α-quartz SiO2 in P3221, vanadium (V, which isn't a vacancy) on Si's site, charge -1, spin 1, about C2 symmetry, nucleus: V with 4 O at 1.86 Å, part of the defect and with the most spin; r2SCAN on HSE06 geometries (remark: not checked against measurements); ⁵¹V quadrupolar coupling constant -0.46 MHz